Within r2SCAN meta-GGA, Rh2Zr7Hf2 (#12) is found to have a net magnetic moment of 0.0 μB per atom.
Within r2SCAN meta-GGA, Ba5AgAu (P21/m) is found to have a net magnetic moment of 0.0 μB per atom.
BiPdNp (#216) was studied in r2SCAN+rVV10, where its net magnetic moment equals 0.0 μB per atom.
Rh6CrMg5 (#71) was studied in r2SCAN meta-GGA, where its net magnetic moment equals 0.0 μB per atom.
Within r2SCAN+U+rVV10, VNiCsBr6 (#5) is found to have a net magnetic moment of 0.0 μB per atom.
Within r2SCAN meta-GGA, VNb4Ge3 (#140) is found to have a net magnetic moment of 0.0 μB per atom.
RuScSbO6 (#102) was studied in r2SCAN meta-GGA, where its net magnetic moment equals 0.0 μB per atom.
CuNi2 (#139) was studied in r2SCAN meta-GGA, where its net magnetic moment equals 0.0 μB per atom.
YHf2Ni9 (R-3m) was studied in r2SCAN meta-GGA, where its net magnetic moment equals 0.1 μB per atom.
Within r2SCAN meta-GGA, Al3Y4Si (#44) is found to have a net magnetic moment of 0.0 μB per atom.
Within r2SCAN+rVV10, Pb2K3Cl8 (#2) is found to have a net magnetic moment of 0.0 μB per atom.
Within r2SCAN meta-GGA, IrInPdO6 (#163) is found to have a net magnetic moment of 0.0 μB per atom.
In experiments on MoFe2O4 (inverse spinel, Fd-3m), the saturation moment per atom is 0.0257 μB (0 K). Within r2SCAN+U, MoFe2O4 (#12) is found to have a net magnetic moment of 0.1 μB per atom.
Pt8RhY3 (#160) was studied in r2SCAN meta-GGA, where its net magnetic moment equals 0.0 μB per atom.
Ga4NiFeSc2 (#38) was studied in r2SCAN meta-GGA, where its net magnetic moment equals 0.3 μB per atom.
Within r2SCAN+rVV10, CdCe3Rb3S8 (#166) is found to have a net magnetic moment of 0.1 μB per atom.
Within r2SCAN meta-GGA, Cr4ZnGeC2 (P-6m2) is found to have a net magnetic moment of 0.1 μB per atom.
In2Y5Ge (#140) was studied in r2SCAN meta-GGA, where its net magnetic moment equals 0.1 μB per atom.
Ru3V2Ge (#65) was studied in r2SCAN meta-GGA, where its net magnetic moment equals 0.1 μB per atom.
Within r2SCAN meta-GGA, Cu3CaO4 (#223) is found to have a net magnetic moment of 0.0 μB per atom.
Within r2SCAN+U, PuKRbBr6 (#9) is found to have a net magnetic moment of 0.4 μB per atom.
RhCa2O4 (#142) was studied in r2SCAN meta-GGA, where its net magnetic moment equals 0.1 μB per atom.
MnBiCsCl6 (#149) was studied in r2SCAN+U+rVV10, where its net magnetic moment equals 0.6 μB per atom.
CrCo3 (I4/mmm) was studied in r2SCAN meta-GGA, where its net magnetic moment equals 0.3 μB per atom.